Simulation summary

Q: What does r²SCAN give for an O atom (bonded to 3 In and 1 Ga; 3.42 Å from the defect) at an O vacancy holding one H (charge -1; as H on metal; the missing O was bonded to 2 Ga and 1 Zn; nearest metals Zn at 1.5 Å, Ga at 1.7 Å, Ga at 2.1 Å, In at 3.3 Å and In at 3.8 Å) in reduced-density amorphous InGaZnO4 (ρ = 5.24 g cm⁻³) (remark: such values missed their lab check; a learned potential made the glass; metals trap two of the electrons, and in HSE06 such forms are almost never as stable as charge +1)?
A: The ¹⁷O quadrupole coupling constant (C_Q) is 1.73 MHz and the EFG asymmetry parameter η is 0.40.